DFT results

compound; case; functional; remark; (+2/0) charge transition level above the a-Hf0.5Zr0.5O2 VBM [eV]
oxygen interstitial close to the amorphous Hf0.5Zr0.5O2/amorphous SiO2 interface; site in a-Hf0.5Zr0.5O2 at 5.8 Å from interface no. 2, bound to 2 O in the +2 state and to 1 Hf plus 2 Zr in the -2 state; TASK; "one site in one model; the glass itself may hold the carrier; its depth differs with its charge; the same calculation in HSE06 missed its lab check"; 0.56